Task: estimate the r2SCAN result for Si3O6S (space group P1).
Answer: formation energy -2.70 eV/atom

Task: estimate the r2SCAN result for ErW7Ir2 (space group P4/mmm).
Answer: formation energy -0.13 eV/atom

Task: estimate the HSE06 result for BaLu2O4 (space group Cmcm).
Answer: computed least direct gap 4.43 eV and computed band gap with spin-orbit coupling 4.37 eV

Task: estimate the r2SCAN result for tantalum oxyphosphate (space group Pnma).
Answer: formation energy -2.82 eV/atom

Task: estimate the r2SCAN+rVV10 result for ordered AcTe0.5Se0.5 (space group R-3m).
Answer: formation energy -1.97 eV/atom

Task: estimate the RPBE result for Sc11Ni8Bi11(001) (space group C2).
Answer: adsorption energy of C by RPBE 3.43 eV

Task: estimate the r2SCAN+rVV10 result for InGa2AlO6 (space group Pna21).
Answer: density 5.85 g/cm³, energy above competing phases 64 meV/atom and cohesive energy 5.29 eV/atom

When Zn2SiO4 (willemite, R-3) is measured, the band gap is 5.4 eV.
Q: What does HSE06 give for Zn2SiO4 (space group I-42d)?
A: The computed least direct gap is 4.83 eV.

Task: estimate the r2SCAN+rVV10 result for Cd4SiTe6 (space group Cc).
Answer: shear modulus 17 GPa and Young's modulus 43 GPa

Task: estimate the r2SCAN result for LiBiCl4 (space group P21/c).
Answer: computed least direct gap 4.07 eV

Q: What does r2SCAN+rVV10 give for GdAg8In7Te12Se4 (space group P1)?
A: The formation energy is -0.42 eV/atom.

Task: estimate the r2SCAN result for TaNb4S4 (space group I4/m).
Answer: density 7.27 g/cm³, energy above competing phases 35 meV/atom, cohesive energy 6.05 eV/atom and states at Fermi level 0.47 per eV per atom

Q: What does HSE06 give for Na2Sr7O8 (space group P-3m1)?
A: The computed band gap is 4.87 eV.

Q: What does r2SCAN give for MgZr2N3 (space group Pnma)?
A: The bulk modulus is 230 GPa.

Task: estimate the r2SCAN+rVV10 result for Cs2TlBiS3 (space group Pnma).
Answer: density 5.00 g/cm³, energy above competing phases 83 meV/atom and cohesive energy 3.10 eV/atom

Task: estimate the r2SCANh result for Ba4AgMo5O20 (space group P-1).
Answer: formation energy -2.44 eV/atom

Q: What does r2SCAN give for the (001) surface of Cu16Cd8GeSi8Te7S24 (space group Cm) (remark: may be polar)?
A: The surface energy is 0.64 J/m2.

Task: estimate the r2SCAN result for K7NaSn8O12(10-14) (space group R32).
Answer: surface energy 0.44 J/m2

Task: estimate the r2SCAN result for Sc2ZrRe5 (space group R-3m).
Answer: density 13.17 g/cm³, energy above competing phases 46 meV/atom, cohesive energy 6.76 eV/atom and states at Fermi level 0.56 per eV per atom

Q: What does PBEsol give for the (131) surface of La2CoCu2 (space group Cmcm) (no spin)?
A: The surface energy is 0.91 J/m2.

Q: What does r2SCAN give for IrAlSi (space group Cmce)?
A: The magnetic moment is 0.00 μB/atom.

Task: estimate the r2SCAN result for Ca4In2Te5 (space group P-3m1).
Answer: volume 33.5 Å³/atom

Q: What does r2SCAN give for Rb7InBr4F4 (space group R3m)?
A: The hole self-trapping energy is 1.40 eV and the depth of the self-trapped hole's level is 2.89 eV.

Q: What does r2SCAN give for Li3Mg2Be2Al3S10 (space group P21)?
A: The computed band gap is 4.65 eV.